Calculated properties

At the GGA-PBEsol level, Sn$_{2}$Ge$_{3}$SiN$_{8}$ (Cm, no. 8) shows a smallest first-neighbour distance of nitrogen of 1.892 Å and a longest N–X distance (X = first-shell neighbor) of 2.133 Å. According to PBE0@PBE, ordered CdS$_{0.5}$Se$_{0.5}$ (P-4m2, no. 115) (strained +3.6% in shear between [100] and [001]) has a computed energy band gap of 2.31 eV. According to GGA-PBEsol, bütschliite K$_{2}$CaC$_{2}$O$_{6}$ (uniaxial [1-100] strain of +4.5%) has a static dielectric constant κ of 8.0. At the PET-OMat-S (machine-learned potential) level, Lu6AuCd (Pm-3) shows a V/N of 26.1 Å3/atom.